First-principles data

At the r2SCAN level, Ni12Ca2Ge7 [P-6, #174] shows a maximum ρλ over the transport axes of 27.3 ×10⁻¹⁶ Ω m².

According to r2SCAN, InPt4Sr2Ge3 [P-4m2, #115] has a maximum ρλ over the transport axes of 30.4 ×10⁻¹⁶ Ω m².

At the r2SCAN level, Ga3Zr2 [Fdd2, #43] shows a maximum ρλ over the transport axes of 27.7 ×10⁻¹⁶ Ω m².

According to r2SCAN, BiAlGa [P-1, #2] has a maximum ρλ over the transport axes of 19.7 ×10⁻¹⁶ Ω m².

According to r2SCAN, PtZrMg [Pnma, #62] has a maximum ρλ over the transport axes of 20.6 ×10⁻¹⁶ Ω m².

According to r2SCAN, Ga5MoHf2 [I4/mmm, #139] has a maximum ρλ over the transport axes of 17.6 ×10⁻¹⁶ Ω m².

At the r2SCAN level, Pd2CuS4 [Cmmm, #65] shows a maximum ρλ over the transport axes of 201 ×10⁻¹⁶ Ω m².

At the r2SCAN level, AuIrHf [I4mm, #107] shows a maximum ρλ over the transport axes of 35.0 ×10⁻¹⁶ Ω m².

At the r2SCAN level, GaRhYLa [Amm2, #38] shows a maximum ρλ over the transport axes of 22.5 ×10⁻¹⁶ Ω m².

At the r2SCAN level, InCo2Zr6 [Immm, #71] shows a maximum ρλ over the transport axes of 35.5 ×10⁻¹⁶ Ω m².

At the r2SCAN level, Ho7Au2Te2 [C2/m] shows a maximum ρλ over the transport axes of 179 ×10⁻¹⁶ Ω m² and a spin polarisation of the current of -5 %.

At the r2SCAN level, Ru2MnTi [P4/mmm, #123] shows a maximum ρλ over the transport axes of 12.8 ×10⁻¹⁶ Ω m² and a spin polarisation of the current of 12 %.

According to r2SCAN, Sc16O15 [R-3m, #166] has a maximum ρλ over the transport axes of 14.9 ×10⁻¹⁶ Ω m².

At the r2SCAN level, GaAu2CuSc4 [R-3m, #166] shows a maximum ρλ over the transport axes of 12.9 ×10⁻¹⁶ Ω m².

At the r2SCAN level, CuAl [Cm] shows a maximum ρλ over the transport axes of 16.3 ×10⁻¹⁶ Ω m².

According to r2SCAN, AuRu2La6 [C2/m, #12] has a maximum ρλ over the transport axes of 19.6 ×10⁻¹⁶ Ω m².

At the r2SCAN level, CrPt6Cu5 [Immm] shows a maximum ρλ over the transport axes of 18.3 ×10⁻¹⁶ Ω m².

At the r2SCAN level, YIrC [P42/mmc] shows a maximum ρλ over the transport axes of 28.9 ×10⁻¹⁶ Ω m² and a spin polarisation of the current of -7 %.

According to r2SCAN, PuPa2LiS4 [P2/m, #10] has a maximum ρλ over the transport axes of 82.3 ×10⁻¹⁶ Ω m² and a spin polarisation of the current of 63 %.

According to r2SCAN+rVV10, Ni2Sr3Sb4 [C2/m, #12] has a maximum ρλ over the transport axes of 161 ×10⁻¹⁶ Ω m².

According to r2SCAN, Zr2RuRh [P4/mmm] has a maximum ρλ over the transport axes of 9.28 ×10⁻¹⁶ Ω m².

According to r2SCAN, Sc2NiRh5B2 [P4/mbm] has a maximum ρλ over the transport axes of 30.2 ×10⁻¹⁶ Ω m² and a spin polarisation of the current of 44 %.

According to r2SCAN, Sn4Cu4Pr3 [Immm, #71] has a maximum ρλ over the transport axes of 51.7 ×10⁻¹⁶ Ω m².

At the r2SCAN level, IrRh3 [Cmmm, #65] shows a maximum ρλ over the transport axes of 3.84 ×10⁻¹⁶ Ω m².

At the r2SCAN level, PdBa2Ge6 [P-3m1, #164] shows a maximum ρλ over the transport axes of 34.7 ×10⁻¹⁶ Ω m².

According to r2SCAN, YBa3Sb2O9 [P-3m1, #164] has a maximum ρλ over the transport axes of 575 ×10⁻¹⁶ Ω m².

According to r2SCAN, Zn12Cu6Ni [R-3, #148] has a maximum ρλ over the transport axes of 12.3 ×10⁻¹⁶ Ω m².

At the r2SCAN level, Sc2Ti4Ni3N3 [C2/c] shows a maximum ρλ over the transport axes of 29.2 ×10⁻¹⁶ Ω m².

At the r2SCAN level, AlMo6Ti2 [C2/m, #12] shows a maximum ρλ over the transport axes of 19.4 ×10⁻¹⁶ Ω m².

At the r2SCAN level, ZnRu2P [Cmcm, #63] shows a maximum ρλ over the transport axes of 20.7 ×10⁻¹⁶ Ω m².

At the r2SCAN level, Cr2C [P-3m1, #164] shows a maximum ρλ over the transport axes of 12.1 ×10⁻¹⁶ Ω m².

According to r2SCAN, La2Pd3CuP4 [P-4m2] has a maximum ρλ over the transport axes of 46.1 ×10⁻¹⁶ Ω m².